Simulation summary

Task: estimate the Boltzmann equation in PET-MAD, on a structure that the potential relaxed and DFT didn't result for defect chalcopyrite zinc gallium telluride (temperature: 300, grain: 20).
Answer: MLIP-BTE fraction of phonon thermal conductivity arising from intermode tunneling at 300 K 0.68 %, fractional four-phonon scattering rate Γ4/Γ_tot of heat-carrying phonons at 300 K from the Boltzmann transport equation (BTE) using an ML interatomic potential 7.5 %, phonon MFP at 50% of cumulative κL at 300 K from the Boltzmann transport equation with an MLIP 100.2 nm, BTE-calculated a-axis lattice thermal conductivity κL at T = 300 K using a machine learning potential (MLP) 5.79 W/m-K, b-axis lattice thermal conductivity at 300 K (machine-learned interatomic potential, phonon BTE) 5.79 W/m-K and κL along c at 300 K (MLIP-BTE) 6.80 W/m-K